Computed values

[rev-vdW-DF2] the reaction Hf(N(CH3)2)4(g) + 9/2 (CH3)3CNH2(g) → HfN(s) + CH3C(CH2)CH3(g) + 4 CH3NCH2(g) + 7/2 HCN(g) + 21/2 CH4(g) (remark: this method missed its lab check, putting depositions too far uphill): reaction energy (electronic) = 6.67 eV, Gibbs reaction energy at 200 °C, all gases at 1 bar each = -4.20 eV, Gibbs reaction energy at 300 °C, all gases at 1 bar each = -6.16 eV, Gibbs reaction energy at 400 °C, all gases at 1 bar each = -8.10 eV
[optB88-vdW//rev-vdW-DF2] the reaction Zr(N(CH3)2)3Cp(g) + 5/2 [AlCl3]2(g) + 15/2 H2(g) → ZrAl3(s) + 2 AlHCl2(g) + 3 CH3NCH2(g) + 5/2 C2H4(g) + 11 HCl(g) (remark: this method missed its lab check, putting depositions too far uphill): reaction energy (electronic) = 19.98 eV, Gibbs reaction energy at 200 °C, all gases at 1 bar each = 13.74 eV, Gibbs reaction energy at 300 °C, all gases at 1 bar each = 12.50 eV, Gibbs reaction energy at 400 °C, all gases at 1 bar each = 11.29 eV
[optB88-vdW//rev-vdW-DF2] reaction Pt(CH3)2(CO)2(g) + 2 (CH3)2NNH2(g) → Pt(s) + 2 CH3NCH2(g) + 2 HCN(g) + 2 CO(g) + 5 H2(g) (remark: this method missed its lab check, putting depositions too far uphill): reaction energy (electronic) = 4.73 eV, Gibbs reaction energy at 200 °C, all gases at 1 bar each = -1.73 eV, Gibbs reaction energy at 300 °C, all gases at 1 bar each = -2.79 eV, Gibbs reaction energy at 400 °C, all gases at 1 bar each = -3.87 eV
[optB88-vdW//rev-vdW-DF2] reaction Ni(dmap)2(g) + 2 Al(CH3)3(g) + H2(g) → Ni(s) + 2 Al(dmap)(CH3)2(g) + 2 CH4(g), dmap: 1-dimethylamino-2-propoxide (remark: this method missed its lab check, putting depositions too far uphill): reaction energy (electronic) = -5.39 eV, Gibbs reaction energy at 200 °C, all gases at 1 bar each = -4.91 eV, Gibbs reaction energy at 300 °C, all gases at 1 bar each = -4.86 eV, Gibbs reaction energy at 400 °C, all gases at 1 bar each = -4.79 eV
[r²SCAN+rVV10//rev-vdW-DF2] the reaction Co(tmeda)Cl2(g) → Co(s) + CH3N(CH3)CHCHN(CH3)CH3(g) + Cl2(g) + H2(g), tmeda: tetramethylethylenediamine (remark: this method missed its lab check, putting depositions too far uphill): reaction energy (electronic) = 4.61 eV, Gibbs reaction energy at 200 °C, all gases at 1 bar each = 2.98 eV, Gibbs reaction energy at 300 °C, all gases at 1 bar each = 2.71 eV, Gibbs reaction energy at 400 °C, all gases at 1 bar each = 2.43 eV
[rev-vdW-DF2] reaction 2 NiCp2(g) + 3/2 [AlCl3]2(g) + 13/2 H2(g) → Ni2Al3(s) + 4 CpH(g) + 9 HCl(g) (remark: this method missed its lab check, putting depositions too far uphill): reaction energy (electronic) = 5.95 eV, Gibbs reaction energy at 200 °C, all gases at 1 bar each = 3.87 eV, Gibbs reaction energy at 300 °C, all gases at 1 bar each = 3.38 eV, Gibbs reaction energy at 400 °C, all gases at 1 bar each = 2.92 eV
[RPBE//rev-vdW-DF2] the reaction Co(acac)2(g) + Si2H6(g) → CoSi2(s) + 2 CH3CCH(g) + 2 HCHO(g) + 2 CO(g) + 4 H2(g), acac: acetylacetonate (remark: this method missed its lab check, putting depositions too far uphill): reaction energy (electronic) = 5.68 eV, Gibbs reaction energy at 200 °C, all gases at 1 bar each = -0.64 eV, Gibbs reaction energy at 300 °C, all gases at 1 bar each = -1.78 eV, Gibbs reaction energy at 400 °C, all gases at 1 bar each = -2.92 eV
[rev-vdW-DF2] reaction MoH2Cp2(g) + NH3(g) → MoN(s) + 25/6 C2H2(g) + 5/3 CH4(g) (remark: this method missed its lab check, putting depositions too far uphill): reaction energy (electronic) = 6.68 eV, Gibbs reaction energy at 200 °C, all gases at 1 bar each = 3.30 eV, Gibbs reaction energy at 300 °C, all gases at 1 bar each = 2.67 eV, Gibbs reaction energy at 400 °C, all gases at 1 bar each = 2.03 eV
[r²SCAN+rVV10//rev-vdW-DF2] reaction TiCpCl3(g) + 7/2 SiH3CH3(g) → TiSi2(s) + 17/6 CH3CCH(g) + 3/2 SiCl2(g) + 22/3 H2(g) (remark: this method missed its lab check, putting depositions too far uphill): reaction energy (electronic) = 10.66 eV, Gibbs reaction energy at 200 °C, all gases at 1 bar each = 5.48 eV, Gibbs reaction energy at 300 °C, all gases at 1 bar each = 4.57 eV, Gibbs reaction energy at 400 °C, all gases at 1 bar each = 3.64 eV
[r²SCAN+rVV10//rev-vdW-DF2] reaction Cu(hfac)2(g) + CH3CH2OH(g) → Cu(s) + 2 Hhfac(g) + CH3CHO(g), Hhfac: hexafluoroacetylacetone (enol), hfac: hexafluoroacetylacetonate (remark: this method missed its lab check, putting depositions too far uphill): reaction energy (electronic) = 0.24 eV, Gibbs reaction energy at 200 °C, all gases at 1 bar each = -0.80 eV, Gibbs reaction energy at 300 °C, all gases at 1 bar each = -0.99 eV, Gibbs reaction energy at 400 °C, all gases at 1 bar each = -1.18 eV
[optB88-vdW//rev-vdW-DF2] reaction RhCp(CO)2(g) + 11/12 O3(g) → Rh(s) + 3/4 CpH(g) + 5/4 CO2(g) + 2 CO(g) + 1/4 H2O(g) (remark: this method missed its lab check, putting depositions too far uphill): reaction energy (electronic) = -5.70 eV, Gibbs reaction energy at 200 °C, all gases at 1 bar each = -7.31 eV, Gibbs reaction energy at 300 °C, all gases at 1 bar each = -7.63 eV, Gibbs reaction energy at 400 °C, all gases at 1 bar each = -7.95 eV
[rev-vdW-DF2] the reaction MoO2(acac)2(g) + 6 SiH(CH3)3(g) → Mo(s) + 5 Si(CH3)3(OH)(g) + 3 CHCCCH(g) + SiO(g) + 7 H2(g) + CH4(g), acac: acetylacetonate (remark: this method missed its lab check, putting depositions too far uphill): reaction energy (electronic) = 12.71 eV, Gibbs reaction energy at 200 °C, all gases at 1 bar each = 4.41 eV, Gibbs reaction energy at 300 °C, all gases at 1 bar each = 2.96 eV, Gibbs reaction energy at 400 °C, all gases at 1 bar each = 1.48 eV